H* on Cl-precovered, Al/Ir-terminated IrAl(110) (7.8 Cl/nm²), A = 1.02 nm²; r²SCAN+rVV10//rev-vdW-DF2 (remark: the same calculation in rev-vdW-DF2 missed its lab check on clean surfaces); formation energy E_f with respect to gaseous H2: -0.48 eV; shift in adsorption energy vs. the clean surface (positive if weaker): 0.25 eV
H_i defect in amorphous In-Sn-Zn oxide, cation ratio In:Sn:Zn = 3:1:2, 145-atom supercell, sample 2; r²SCAN + transition-state theory (remark: a learned potential made the glass; the activation energy is too high, to judge by measurements on In-Ga-Zn oxides); log10 diffusion coefficient (cm²/s) of the defect with charge +1 at T = 100 °C: -15.3; log10 diffusion coefficient (cm²/s) of the defect with charge +1 at T = 200 °C: -12.5; log10 diffusion coefficient (cm²/s) of the defect with charge +1 at T = 300 °C: -10.7; log10 diffusion coefficient (cm²/s) of the defect with charge +1 at T = 400 °C: -9.5
a single Sn adatom on Fe(100); r²SCAN+rVV10 (remark: this method missed its lab check on metal adatoms); adsorption energy referenced to the isolated gas-phase atom (negative if bound): -4.484 eV
zinc-blende Si0.5Ge0.5 (space group F-43m, No. 216), point defect Ag_Si, chemically ordered alloy, total spin moment of 2 μ_B in the +1 charge state and 1 μ_B in the 0 charge state; r²SCAN (remark: the spin is unsure; such energies were too low in their lab check); vertical emission energy for recombination of a conduction band electron with the defect in charge state +1: 0.68 eV; vertical absorption energy for exciting a valence band electron to the defect at charge +1: 0.09 eV
amorphous In-Ga mixed oxide with a molar In-to-Ga ratio of 2:1, O atom (bonded to 1 In and 2 Ga; 3.38 Å from the defect) at an O vacancy holding two H (charge +2; as one H on metal and a hydroxyl; the missing O was bonded to 2 In and 1 Ga; nearest metals Ga at 1.9 Å, In at 2.2 Å, In at 2.2 Å, In at 3.4 Å and In at 3.7 Å); r²SCAN (remark: not checked against measurements; a learned potential made the glass; without the cell's charged background, about 0.2 eV higher per unit of positive charge; with the core hole its sign may differ); O 1s binding energy shift without final-state effects, relative to the O average in the defect-free film: -0.14 eV; O 1s binding energy shift without final-state effects, relative to the same atom in the absence of the defect: 0.05 eV
GeSe (amorphous), reaction Ge-Ge + HCl → Ge-Cl + H-Ge of one molecule with one Ge-Ge bond, d(Ge–Ge) = 2.58 Å, site selected for a low-lying TS, attacked Ge (3 Se + 1 Ge), leaving Ge (1 Se + 2 Ge, at 93° and 97° to the bond); r²SCAN+rVV10 (remark: not checked against measurements; a learned potential made the glass); E(pre-reaction complex) − E(empty glass) − E(free molecule): 0.33 eV
gas-phase ligand exchange MoCp(CO)2(NO) + Al(CH3)3 → Mo(CH3)(CO)2(NO) + Al(CH3)2Cp; ωB97M-V//ωB97X-D3(BJ) (ωB97X-V for some structures); κ_Eckart (highest TS, 100 °C): 1; κ_Eckart (highest TS, 200 °C): 1; κ_Eckart (highest TS, 300 °C): 1; κ_Eckart (highest TS, 400 °C): 1
amorphous In-Ga-Zn-O (In:Ga:Zn = 2:1:3), Zn atom (bonded to 4 O; 2.22 Å from the defect) at interstitial H (charge +1; as a hydroxyl; nearest metals Zn at 2.2 Å, Zn at 2.4 Å, Zn at 2.4 Å, Zn at 2.5 Å and Zn at 3.2 Å); HSE06 on r²SCAN geometries (remark: such values missed their lab check; a learned potential made the glass; includes a lasting rearrangement of the glass); ⁶⁷Zn quadrupolar coupling constant C_Q: 33.0 MHz
gaseous ScH(tBu)2, name: bis(tert-butyl)hydridoscandium; B2GP-PLYP-D3(BJ)//ωB97X-D3(BJ) (remark: not checked against measurements); vertical ionization potential: 7.41 eV; adiabatic ionization potential: 6.68 eV; adiabatic electron affinity (rearranged anion): 0.51 eV; anion VDE (rearranged anion structure): 0.85 eV
hexagonal InN, point defect B_In, charge +1, 1 unpaired electron, B relaxed off-site, free carriers not scattering phonons, average over directions; r²SCAN + T-matrix and Boltzmann transport (remark: this method missed its lab check on dopants that give free carriers; the defect's scattering is probably a little low; leaves out scattering by the defect's spin or reorientation); κL at 300 K with 1 × 10¹⁷ defects/cm³: 117 W/m-K; phonon thermal conductivity at 300 K and a defect density of 1 × 10¹⁸ cm⁻³: 114 W/m-K; κL at 300 K with 1 × 10¹⁹ defects/cm³: 92.2 W/m-K; kph (300 K, defect conc. 1e20 cm⁻³): 45.1 W/m-K; lattice part of the thermal conductivity at 300 K with 1 × 10²¹ defects per cm³: 14.7 W/m-K
8-formula-unit SrTiO3 perovskite supercell with 1 Na substituted for Sr and 1 Ta for Ti, single SQS, zero stress, space group Cm, pseudocubic a ≤ b ≤ c; PBEsol on r²SCAN+rVV10 geometries (remark: not checked against measurements); mean Born effective charge Z*aa of O: -3.14 e; average O Born charge Z* parallel to b: -3.14 e; average Born effective charge of O along the c axis: -3.14 e
two parallel GaSe layers in AbbA AbbA registry, biaxially strained by +2%, stacking written from the bottom layer up, anion sites capitalized; LDA (remark: not checked against measurements); relative energy with respect to AbbA BccB stacking: 66.30 meV per unit cell; perpendicular distance between facing atomic planes of neighbouring layers: 3.830 Å